a Si dangling bond (backed by two Si and one O) near the interface of SiO2 on Si(001) (model 3), 0.7 Å into the Si from interface 2, total charge 0, reaction: Si• + H2 → Si-H + H
functional: LC-ωPBE
remark: one path at one site in one model; the same calculation in HSE06 missed its lab check
asymptotic reaction energy (separated reactants to separated products): 1.09 eV

As DB (AsGaIn back-bonded) near Al2O3/In0.5Ga0.5As(001) with As termination, 1.4 Å into the In0.5Ga0.5As from interface 2, the lower As-terminated (001) face of In0.5Ga0.5As against Al2O3, total charge 0, reaction: As-H + HCl → As-Cl + H2
functional: r2SCAN+rVV10
remark: one path at one site in one model; not checked against measurements
asymptotic reaction energy (separated reactants to separated products): -0.07 eV